crystal & case & theory & remark & ΔE relative to the polar Pca2_1 film [meV per formula unit] \\
\hline
Y-doped antipolar orthorhombic Pbca HfO₂ with 6.25% Y on the cation sites and 1.56% charge-compensating O vacancies on the O sites & coherent with the (111) plane of the polar phase at +2% biaxial strain, in its own most stable orientation, one SQS supercell (Hf₃₀Y₂O₆₃) & LDA & not checked against measurements & -7.1 \\
ZrO₂ + 6.25 at.% La + 6.25 at.% Nb (cation basis), orthorhombic Pbca, antipolar & coherent with the (001) plane of the polar phase at -2% biaxial strain, in its own most stable orientation, one SQS supercell (Zr₂₈La₂Nb₂O₆₄) & PBEsol & not checked against measurements & -35.9 \\
La-doped antipolar orthorhombic Pbca ZrO₂ with 6.25% La on the cation sites and 1.56% charge-compensating O vacancies on the O sites & coherent with the (111) plane of the polar phase at +2% biaxial strain, in its own most stable orientation, one SQS supercell (Zr₃₀La₂O₆₃) & PBEsol & not checked against measurements & -3.3 \\